First-principles data

- dissociation of CoH(PF₃)₄* into Co(PF₃)₄* and H* on the Si-terminated CoSi₂(111) surface precovered with 6.1 Si atoms/nm², 1.49 nm² cell: rev-vdW-DF2 (remark: the barrier may be too low, as DFT didn't follow the whole path) transition-state Co–H bond length for the bond being broken 2.28 Å, abs(ν_imag) at the TS, rigid slab 24 cm⁻¹, net charge on the adsorbate at the saddle point (Bader partitioning) -0.98 e, ZPE(TS) − ZPE(reactant state) -0.09 eV